Computed values

Formula	Symmetry	Case	Method	Remark	Result
MoOI adsorbed on Si-terminated t-MoSi2(112)	-	-	rev-vdW-DF2	-	shortest Mo-Si distance (adsorbate Mo, surface Si) 2.51 Å; nearest-neighbor distance from adsorbate Mo to surface Mo 3.18 Å; shortest O-Si distance (adsorbate O, surface Si) 1.67 Å; molybdenum–iodine bond length in the adsorbate 2.67 Å; molybdenum–oxygen bond length in the adsorbate 1.96 Å
free pair of neutral palladium and silver atoms	-	unrestricted formalism, lowest electronic state obtained	scalar-relativistic r²SCAN	-	expectation value of S² at a separation of 0.8 Å 0.76; expectation value of S² at a separation of 0.9 Å 0.76; expectation value of S² at a separation of 1 Å 8.76; expectation value of S² at a separation of 1.1 Å 8.76; expectation value of S² at a separation of 1.2 Å 1.38; expectation value of S² at a separation of 1.3 Å 0.78
subsurface interstitial H under the Ru/Si-terminated CsCl-type RuSi(110) surface	-	9.6 H/nm² adlayer (7 per cell), weakest-bound atom placed in its most stable position 2.15 to 4.3 Å beneath the surface, all others adsorbed	rev-vdW-DF2	-	maximum host displacement Δr_max due to all H atoms in the cell 0.28 Å; total host strain energy E_strain from all H atoms in the cell 0.65 eV
low-k organosilicate glass (SiCOH) with a 1:1 CH3:Si ratio (Si22C22O33H66 supercell)	-	reaction Si-CH3 + HCl → Si-Cl + CH4 of one molecule with one Si-CH3 bond, for one representative 1.84 Å Si–C bond, attacked Si coordinated by 3 O and 1 C, leaving C by 3 H and 1 Si, at 110°, 111° and 112° to the breaking bond	transition-state theory on r²SCAN+rVV10	not checked against measurements; the glass is a bond-switching model; no tunnelling or back reaction	log10(A/s⁻¹) at 25 °C (ZPE term included in A) 11.5; log₁₀ of the elementary-step rate constant in s⁻¹ once the molecule has reached the bond, at 400 °C -3.6; log10 per-bond rate (s⁻¹, equilibrated with 1 bar of gas, 400 °C) -7.1; log10(A/s⁻¹) at 400 °C (ZPE term included in A) 11.8; log₁₀ of the elementary-step rate constant in s⁻¹ once the molecule has reached the bond, at 900 °C 3.0; log10 per-bond rate (s⁻¹, equilibrated with 1 bar of gas, 900 °C) -1.6
c-Si	-	Pd_Si-H_i associate, charge state -1	r²SCAN	such values missed their lab check; the ground state's spin is unsure; one k-point can split like atoms by about 0.3 eV; the frozen core may make Si's shifts 10 to 20% too large	initial-state ΔBE(Si 2p) w.r.t. perfect crystal (one atom at r = 4.1 Å from defect center, 3rd highest value of 3 site types at this r) -0.45 eV; Si 2p BE shift vs. defect-free bulk in the initial-state approximation (single atom 4.1 Å from the defect centre, 2nd highest in value of 3 environments at this distance) -0.26 eV; silicon 2p initial-state core-level shift (CLS) in binding energy with respect to the pristine crystal, for the one atom with the highest value among 3 inequivalent types 4.1 Å from the center of the defect -0.20 eV; Si 2p ΔBE (initial state, defective minus perfect crystal, 2-atom average at 4.7 Å from the defect center) -0.42 eV
GaAs(110)–HfO2 interface structure	-	As atom (bonded to 3 Ga at 2.45 to 2.51 Å; 0.6 Å into the GaAs from the interface) in a stack	PBEsol ΔSCF on HSE06 geometries	atoms' shifts narrowly missed their lab check; one small model of the interface	EB − ⟨EB⟩ for As 3d (average taken inside the GaAs) -0.21 eV; initial-state As 3d CLS (vs. GaAs interior average) -0.21 eV; final-state term of ΔEB(As 3d) relative to the mean line in the GaAs interior 0.00 eV
bare Ru(0001)	-	reaction Hf(NMe2)4 → C8H23HfN4* + H* (by C-H scission; Hf(NMe2)4 = tetrakis(dimethylamido)hafnium) at a full inhibitor layer of diethyl sulfide (bound by Et2S → C2H5S* + C2H5*; 2.5 per nm²), less one molecule per cell,, 1.57 nm² cell	rev-vdW-DF2//r²SCAN+rVV10	not checked against measurements; no path to this product was searched; the inhibitors move aside, over an unknown barrier	E(adsorbed products) − E(separated reactants) -1.40 eV
underdense amorphous InGaZnO4 of density 4.75 g/cm³	-	Ga atom (bonded to 4 O; 3.20 Å from the defect) at interstitial H (charge -1; as H on metal; nearest metals In at 1.9 Å, In at 2.1 Å, In at 2.8 Å, In at 2.8 Å and Zn at 2.9 Å)	r²SCAN	not checked against measurements; a learned potential made the glass; the structure isn't a minimum in HSE06; usually not the lowest form at this charge; without the cell's charged background, about 0.2 eV higher per unit of positive charge; with the core hole its sign may differ	ΔEB(Ga 1s, initial state) with respect to the pristine-film Ga average -0.28 eV; ΔEB(Ga 1s, initial state) with respect to the same site in the defect-free cell -0.11 eV
amorphous phase of In-Ga-Zn-O with 5:1:6 cation stoichiometry	-	Zn atom (bonded to 4 O; 3.70 Å from the defect) at an O vacancy holding one H (charge +1; as H on metal; the missing O was bonded to 4 In; nearest metals In at 1.9 Å, In at 2.3 Å, In at 2.3 Å, In at 2.4 Å and In at 3.8 Å)	HSE06 on r²SCAN geometries	such values missed their lab check; a learned potential made the glass	⁶⁷Zn quadrupole coupling C_Q (eQV_zz/h) 17.0 MHz
surface reaction cyclo[CCHCH2CHCHCHCHCH](ads) → cyclo[CCCH2CHCHCHCHCH](ads) + H(ads) on IrSi(011) (Si termination, b < a < c setting)	-	-	r²SCAN+rVV10//rev-vdW-DF2	not checked against measurements	ΔE of reaction with adsorbates at infinite separation 0.13 eV
nonpolar o-phase (Pbcn) Hf0.5Zr0.5O2 (100) film with 6 layers of metal ions and vacuum on both sides	-	indices based on a 4.9 × 5.7 × 5.2 Å unit cell, layered Hf/Zr ordering, 2 adsorbed H2O per face, 30 Å² surface cell	HSE06 on r²SCAN+rVV10 geometries	the same calculation in r2SCAN+rVV10 missed its lab check	surface energy γ (mean of both faces, relative to the crystal and free H2O at 0 K) 0.00 J m-2; energy of adsorption on the initially bare film, per H2O (negative when energetically favoured) -1.738 eV
dissociative electron ionisation of an isolated CrOF molecule giving neutral CrF, O⁺ and 2 outgoing electrons	-	-	CCSD(T)//ωB97X-D3(BJ)	not checked against measurements; a large triples correction	thermodynamic threshold (T = 0 K) 18.88 eV
gas-phase ion-pair formation e⁻ + LaMe3 → LaMe2⁺ + CH3⁻ + e⁻	-	-	CCSD(T)//ωB97X-D3(BJ)	not checked against measurements	thermodynamic threshold (T = 0 K) 7.86 eV
amorphous InZnO_x (In/Zn = 5/1)	-	O atom (bonded to 3 In and 1 Zn; 3.37 Å from the defect) at an O vacancy (charge +2; the missing O was bonded to 4 In; nearest metals In at 2.1 Å, In at 2.2 Å, In at 2.4 Å, In at 2.8 Å and In at 3.6 Å)	r²SCAN	not checked against measurements; a learned potential made the glass; without the cell's charged background, about 0.2 eV higher per unit of positive charge; with the core hole its sign may differ	ΔEB(O 1s, initial state) with respect to the pristine-film O average 0.00 eV; ΔEB(O 1s, initial state) with respect to the same site in the defect-free cell -0.18 eV
α-Si3N4	P31c	Nb on Si's site, on the 6c site with 4 N neighbours at a mean 1.74 Å	DD-RSH-CAM	-	shortest Nb–N bond length, q = -3 1.99 Å; Nb displacement from the ideal lattice site, charge state -3 0.37 Å; shortest Nb–N bond length, q = -4 2.04 Å; Nb displacement from the ideal lattice site, charge state -4 0.44 Å
epitaxial Mo strained to the in-plane lattice of Au(110)	-	-	PBEsol	the same calculation in r2SCAN+rVV10 missed its lab check on wetting	per-atom energy of deposited monolayer 1 relative to the unstrained bulk metal (negative if the film wets the substrate) 2.17 eV; formation energy per atom of monolayer 2 relative to the unstrained bulk metal -0.05 eV; formation energy per atom of monolayer 3 relative to the unstrained bulk metal -0.14 eV; difference in surface energy between the 1 ML-covered and clean substrate, film atoms referenced to the bulk metal 2.94 J m-2; energy released per atom on forming the first monolayer from free gas-phase atoms (positive if exothermic) 4.95 eV; burial energy per atom of the first monolayer, below the substrate's top layer -1.03 eV